DFT results

## MoC (molybdenum monocarbide) (No. 63), pressurized to 12 GPa
DFT (r2SCAN) results
DOS near E$_F$ (about ±0.2 eV): 0.449 states/eV per atom
average Fermi velocity: 6.288 10⁵ m/s

## Rh$_3$TiZr$_2$ (No. 123)
SCAN+rVV10 results
DOS near E$_F$ (about ±0.2 eV): 0.910 states/eV per atom

## Ag$_3$Zr$_2$ (No. 129), +2% isotropic strain within the (100) plane
r2SCAN+SOC results
DOS near E$_F$ (about ±0.2 eV): 0.563 states/eV per atom

## Hf4AlSiC2 (P-6m2)
DFT (PBEsol) results
DOS near E$_F$ (about ±0.2 eV): 0.368 states/eV per atom
G$_{Hill}$: 112.2 GPa
Young's modulus (Voigt–Reuss–Hill average): 271.4 GPa
elastic tensor component C$_{11}$: 296.5 GPa
elastic tensor component C$_{12}$: 72.34 GPa
elastic tensor component C$_{13}$: 95.67 GPa

## Ge$_6$PbSi (No. 82)
r2SCAN+SOC results
DOS near E$_F$ (about ±0.2 eV): 0.012 states/eV per atom

## BaPdZn$_2$ (No. 166), +2.4% isotropic strain within the (0001) plane
r2SCAN+SOC results
DOS near E$_F$ (about ±0.2 eV): 0.528 states/eV per atom
average Fermi velocity: 5.424 10⁵ m/s
strain-induced change in total energy: 12.04 meV/atom
half-trace of the in-plane stress tensor (compression negative): 3.264 GPa

## BaCd$_3$Pt (No. 107)
TM results
DOS near E$_F$ (about ±0.2 eV): 0.508 states/eV per atom

## RhVZn (No. 129)
hybrid DFT (HSE06) results
remark: doubtful: the average over energy may be far from the value at the Fermi level itself, and can even change the other way
DOS near E$_F$ (about ±0.2 eV): 0.305 states/eV per atom

## C$_2$Cr$_2$Sr (No. 139), -1% isotropic strain within the (001) plane
DFT (PBEsol) results
DOS near E$_F$ (about ±0.2 eV): 0.871 states/eV per atom
spin polarization ratio near the Fermi energy: -4.81 %
largest local magnetic moment (spin contribution): 0.229 Bohr magnetons
strain-induced change in total energy: 1.873 meV/atom
half-trace of the in-plane stress tensor (compression negative): -1.980 GPa

## GaHfZnZr (No. 119)
DFT-LDA results
DOS near E$_F$ (about ±0.2 eV): 0.675 states/eV per atom
average Fermi velocity: 4.194 10⁵ m/s

## NaS$_2$Zr (No. 166)
r2SCAN+SOC results
DOS near E$_F$ (about ±0.2 eV): 0.398 states/eV per atom
average Fermi velocity: 5.146 10⁵ m/s

## NiAs-type titanium monoarsenide, pressurized to 2 GPa
DFT-LDA results
DOS near E$_F$ (about ±0.2 eV): 0.768 states/eV per atom
average Fermi velocity: 3.154 10⁵ m/s

## ordered NdRuGe$_{0.5}$Si$_{0.5}$ (No. 99), pressurized to 4 GPa
HSEsol results
DOS near E$_F$ (about ±0.2 eV): 0.518 states/eV per atom
spin polarization ratio near the Fermi energy: -20.06 %
largest local magnetic moment (spin contribution): 3.128 Bohr magnetons

## alpha-ThSi2-type LaGe2 (I41/amd), +1% uniaxial strain along [001]
DFT (r2SCAN) results
remark: doubtful
DOS near E$_F$ (about ±0.2 eV): 0.361 states/eV per atom

## CuHf$_4$Rh (No. 123)
DFT (PBEsol) results
DOS near E$_F$ (about ±0.2 eV): 0.576 states/eV per atom
G$_{Hill}$: 61.83 GPa
Young's modulus (Voigt–Reuss–Hill average): 162.2 GPa
elastic tensor component C$_{11}$: 222.3 GPa
elastic tensor component C$_{12}$: 103.1 GPa
elastic tensor component C$_{13}$: 113.0 GPa

## LaScNi2Sn2 (P-3m1)
rev-vdW-DF2 results
DOS near E$_F$ (about ±0.2 eV): 0.498 states/eV per atom

## AlTe (aluminium monotelluride) (No. 225), at the lattice parameters of GaTe
DFT (PBEsol) results
DOS near E$_F$ (about ±0.2 eV): 0.438 states/eV per atom
average Fermi velocity: 9.993 10⁵ m/s

## GaPd$_3$ (No. 221)
DFT-LDA results
DOS near E$_F$ (about ±0.2 eV): 0.874 states/eV per atom
average Fermi velocity: 3.346 10⁵ m/s

## Cu3Au-type Pt$_3$V, +2% [111] uniaxial strain
hybrid DFT (HSE06) results
DOS near E$_F$ (about ±0.2 eV): 0.471 states/eV per atom
spin polarization ratio near the Fermi energy: 48.98 %
largest local magnetic moment (spin contribution): 1.936 Bohr magnetons
strain-induced change in total energy: 6.203 meV/atom
axial stress under uniaxial loading (tensile positive): 6.682 GPa
measured: unstrained Pt3V (phase not stated): ordered moment 1 μB (for V, 1.7 K, atomically ordered)

## C$_2$YZr (No. 123), at the lattice parameters of YZrN$_2$
HISS results
DOS near E$_F$ (about ±0.2 eV): 0.361 states/eV per atom
average Fermi velocity: 7.365 10⁵ m/s

## NbMn4Al (F-43m)
DFT (PBEsol) results
DOS near E$_F$ (about ±0.2 eV): 1.167 states/eV per atom
spin polarization ratio near the Fermi energy: 30.19 %
G$_{Hill}$: 79.91 GPa
Young's modulus (Voigt–Reuss–Hill average): 215.0 GPa
elastic tensor component C$_{11}$: 322.4 GPa
elastic tensor component C$_{12}$: 186.5 GPa

## GaSb$_3$Ti$_2$ (No. 115)
OFR2 results
DOS near E$_F$ (about ±0.2 eV): 0.454 states/eV per atom

## Ni2In3 (P-3m1)
r2SCAN+SOC results
DOS near E$_F$ (about ±0.2 eV): 0.308 states/eV per atom

## Bi$_3$PdZr$_2$ (No. 115), at the lattice parameters of Zr$_2$PdSb$_3$
r2SCAN+SOC results
DOS near E$_F$ (about ±0.2 eV): 0.511 states/eV per atom

## Pd3FeCu2 (P4/mmm)
r2SCAN+SOC results
DOS near E$_F$ (about ±0.2 eV): 0.385 states/eV per atom
largest local magnetic moment (spin contribution): 3.426 Bohr magnetons
max. abs. orbital moment on a single atom: 0.048 Bohr magnetons

## Al$_2$C (No. 194)
rev-vdW-DF2 results
remark: doubtful
DOS near E$_F$ (about ±0.2 eV): 0.051 states/eV per atom

## AlBaCuZn (No. 160)
HSE03 results
DOS near E$_F$ (about ±0.2 eV): 0.441 states/eV per atom
average Fermi velocity: 5.008 10⁵ m/s

## ordered ScMg$_{0.5}$Zn$_{0.5}$ (No. 123)
WC results
DOS near E$_F$ (about ±0.2 eV): 1.061 states/eV per atom

## FeCo2Sb (I4/mmm), -1.5% biaxial strain in the (001) plane, other dimensions held
DFT (PBEsol) results
DOS near E$_F$ (about ±0.2 eV): 1.094 states/eV per atom
average Fermi velocity: 2.434 10⁵ m/s
spin polarization ratio near the Fermi energy: -45.89 %
largest local magnetic moment (spin contribution): 2.615 Bohr magnetons
strain-induced change in total energy: 7.147 meV/atom
half-trace of the in-plane stress tensor (compression negative): -5.625 GPa

## AgNRuSr$_2$ (No. 123)
DFT-LDA results
DOS near E$_F$ (about ±0.2 eV): 0.387 states/eV per atom

## Ca$_2$GaIrRuSi (No. 25), sheared by +2.25% between the [010] and [100] axes
hybrid DFT (HSE06) results
DOS near E$_F$ (about ±0.2 eV): 0.177 states/eV per atom
strain-induced change in total energy: 2.638 meV/atom
shear stress: 1.804 GPa

## Ag$_3$CuLa$_2$ (No. 8)
DFT (PBEsol) results
DOS near E$_F$ (about ±0.2 eV): 0.783 states/eV per atom
G$_{Hill}$: 16.33 GPa
Young's modulus (Voigt–Reuss–Hill average): 45.46 GPa
Drude plasma energy ħω_p averaged over directions: 3.909 eV
product of resistivity and electron mean free path, averaged over directions: 14.19 10⁻¹⁶ Ω m²
ν$_H$: 0.392